{"compound": "TaNbAsP", "space_group": "Imm2", "system": "(100) in-plane biaxial strain of -0.5%", "method": "GGA-PBE", "strain energy per atom [meV atom⁻¹]": 0.857, "average in-plane stress (tensile positive) [GPa]": -1.519}
{"compound": "HgZnSeTe", "space_group": "R3m", "system": "(0001) in-plane biaxial strain of +2.4%", "method": "PET-OMAD-S+D3(BJ) (machine-learned potential)", "strain energy per atom [meV atom⁻¹]": 8.963, "average in-plane stress (tensile positive) [GPa]": 2.115}
{"compound": "GeS", "system": "free-standing 2D crystal, ε_biax = +1% in plane", "method": "PBEsol+D3(BJ)", "remark": "doubtful: it relaxed to a cell whose proportions differ from the given one's by over 8%", "strain energy per atom [meV atom⁻¹]": 1.954, "avg. in-plane σ2D (tension > 0) [N/m]": 0.855}
{"compound": "CoCu", "space_group": "C2/m", "system": "[001], [010] shear strain component = +2.25%", "method": "EAM (force field)", "strain energy per atom [meV atom⁻¹]": 1.012, "tangential stress [GPa]": 1.255}
{"compound": "MoSSe", "space_group": "P-6m2", "system": "+1% uniaxial strain along [0001], other dimensions held", "method": "DFT-LDA", "strain energy per atom [meV atom⁻¹]": 0.214, "uniaxial stress σ (positive in tension) [GPa]": 0.481}
{"compound": "chalcopyrite CuInSe2", "space_group": "I-42d", "system": "(001) biaxial strain, ε∥ = +1.5%, ε⊥ = 0", "method": "r²SCAN", "strain energy per atom [meV atom⁻¹]": 4.304, "average in-plane stress (tensile positive) [GPa]": 1.817}
{"compound": "Sc3AlN4", "space_group": "Pmmm", "system": "(100) biaxial strain, ε∥ = +1.5%, ε⊥ = 0", "method": "GGA-PBEsol", "strain energy per atom [meV atom⁻¹]": 7.526, "average in-plane stress (tensile positive) [GPa]": 7.740}
{"compound": "In2O3", "space_group": "C2/m", "system": "+1% biaxial strain in the (100) plane", "method": "r²SCAN", "strain energy per atom [meV atom⁻¹]": 2.025, "average in-plane stress (tensile positive) [GPa]": 2.537}
{"compound": "alpha-Si3N4", "system": "-0.8% uniaxial strain parallel to [11-20]", "method": "GGA-PBE", "strain energy per atom [meV atom⁻¹]": 0.759, "uniaxial stress σ (positive in tension) [GPa]": -2.696}
{"compound": "SrSnO2", "space_group": "P21/m", "system": "+0.75% shear strain between [001] and [010]", "method": "PET-OMAD-S (machine-learned potential)", "strain energy per atom [meV atom⁻¹]": 0.114, "tangential stress [GPa]": 0.228}
{"compound": "LaYAl2O6", "space_group": "I-42m", "system": "+0.8% uniaxial strain parallel to [100]", "method": "GGA-PBE", "strain energy per atom [meV atom⁻¹]": 0.529, "uniaxial stress σ (positive in tension) [GPa]": 2.187}
{"compound": "CaF2-type CoSi2", "system": "(001) in-plane biaxial strain of -1.5%", "method": "PET-OMAD-S (machine-learned potential)", "strain energy per atom [meV atom⁻¹]": 4.810, "average in-plane stress (tensile positive) [GPa]": -3.995}
{"compound": "NbMo", "space_group": "Cmmm", "system": "[010], [001] shear strain component = +3.6%", "method": "MACE-MPA-0 (machine-learned potential)", "strain energy per atom [meV atom⁻¹]": 9.155, "tangential stress [GPa]": 4.802}
{"compound": "Mg3CdO4", "space_group": "Pm-3m", "system": "(001) in-plane biaxial strain of -2%", "method": "PET-OMAD-S (machine-learned potential)", "strain energy per atom [meV atom⁻¹]": 7.970, "average in-plane stress (tensile positive) [GPa]": -6.316}
{"compound": "Ge3Si", "space_group": "P3m1", "system": "[0001], [11-20] shear strain component = +6.75%", "method": "SCAN", "strain energy per atom [meV atom⁻¹]": 14.60, "tangential stress [GPa]": 3.152}
{"compound": "GeSiO4", "space_group": "P-421m", "system": "(001) in-plane biaxial strain of +2.4%", "method": "GGA-PBEsol", "strain energy per atom [meV atom⁻¹]": 11.74, "average in-plane stress (tensile positive) [GPa]": 8.918}
{"compound": "TiTaAl6", "space_group": "Cmmm", "system": "(001) in-plane biaxial strain of -1.5%", "method": "EAM (force field)", "remark": "doubtful: it relaxed to a cell whose proportions differ from the given one's by over 8%", "strain energy per atom [meV atom⁻¹]": 3.634, "average in-plane stress (tensile positive) [GPa]": -2.386}
{"compound": "BaPb2Zr3O9", "space_group": "Amm2", "system": "+3% uniaxial strain parallel to [100]", "method": "GGA-PBEsol", "strain energy per atom [meV atom⁻¹]": 8.561, "uniaxial stress σ (positive in tension) [GPa]": 6.362}
{"compound": "LiRuIn2", "space_group": "Fm-3m", "system": "(110) in-plane biaxial strain of +1.5%", "method": "SevenNet-0 (machine-learned potential)", "strain energy per atom [meV atom⁻¹]": 2.543, "average in-plane stress (tensile positive) [GPa]": 1.487}
{"compound": "TaNbO5", "space_group": "Pm", "system": "-1% uniaxial strain parallel to [100]", "method": "PET-MAD-S 1.6 (machine-learned potential)", "strain energy per atom [meV atom⁻¹]": 0.839, "uniaxial stress σ (positive in tension) [GPa]": -1.978}
{"compound": "InGa3Te4", "space_group": "P3m1", "system": "+2% uniaxial strain parallel to [1-100]", "method": "PET-OMat-S+D3(BJ) (machine-learned potential)", "strain energy per atom [meV atom⁻¹]": 2.150, "uniaxial stress σ (positive in tension) [GPa]": 1.099}
{"compound": "Sr3HfTiO7", "space_group": "I4mm", "system": "+1.5% uniaxial strain parallel to [001]", "method": "GGA-PBEsol", "strain energy per atom [meV atom⁻¹]": 2.073, "uniaxial stress σ (positive in tension) [GPa]": 3.373}
{"compound": "Cs2TaNbO6", "space_group": "Pmm2", "system": "(001) biaxial strain, ε∥ = -3.6%, ε⊥ = 0", "method": "PET-MAD-S 1.6+D3(BJ) (machine-learned potential)", "strain energy per atom [meV atom⁻¹]": 40.37, "average in-plane stress (tensile positive) [GPa]": -10.74}
{"compound": "ScInN2", "space_group": "R-3m", "system": "(0001) biaxial strain, ε∥ = +2%, ε⊥ = 0", "method": "MACE-MPA-0 (machine-learned potential)", "strain energy per atom [meV atom⁻¹]": 12.80, "average in-plane stress (tensile positive) [GPa]": 7.940}
{"compound": "Mg7V", "space_group": "I4/mmm", "system": "(110) biaxial strain, ε∥ = +2.4%, ε⊥ = 0", "method": "PET-OMat-S (machine-learned potential)", "remark": "doubtful", "strain energy per atom [meV atom⁻¹]": 6.949, "average in-plane stress (tensile positive) [GPa]": 1.834}
{"compound": "PtPdNi2Ge4", "space_group": "Pm", "system": "-1.2% uniaxial strain along [010]", "method": "GGA-PBEsol", "remark": "doubtful", "strain energy per atom [meV atom⁻¹]": 0.673}
{"compound": "anatase TiO2", "system": "+1% uniaxial strain parallel to [110]", "method": "GGA-PBEsol", "strain energy per atom [meV atom⁻¹]": 0.586, "uniaxial stress σ (positive in tension) [GPa]": 1.666}
{"compound": "Sc3RuIr2P3", "space_group": "Amm2", "system": "+1% biaxial strain in the (010) plane", "method": "PET-OMAD-S (machine-learned potential)", "strain energy per atom [meV atom⁻¹]": 3.050, "average in-plane stress (tensile positive) [GPa]": 3.268}
{"compound": "Fe5CoPtNi", "space_group": "P4/mmm", "system": "+1.6% strain along [010], no Poisson relaxation", "method": "MACE-MPA-0 (machine-learned potential)", "strain energy per atom [meV atom⁻¹]": 2.048, "uniaxial stress σ (positive in tension) [GPa]": 3.300}
{"compound": "HfZr4O10", "space_group": "I4/m", "system": "(100) in-plane biaxial strain of +1.5%", "method": "r²SCAN", "strain energy per atom [meV atom⁻¹]": 7.673, "average in-plane stress (tensile positive) [GPa]": 7.326}
{"compound": "CuZr2", "space_group": "C2/m", "system": "-3.6% biaxial strain in the (010) plane", "method": "PET-OMAD-S (machine-learned potential)", "strain energy per atom [meV atom⁻¹]": 20.82, "average in-plane stress (tensile positive) [GPa]": -4.625}
{"compound": "FeRuCo3Ni3", "space_group": "P-4m2", "system": "-2% uniaxial strain parallel to [100]", "method": "MACE-MPA-0 (machine-learned potential)", "strain energy per atom [meV atom⁻¹]": 2.308, "uniaxial stress σ (positive in tension) [GPa]": -3.132}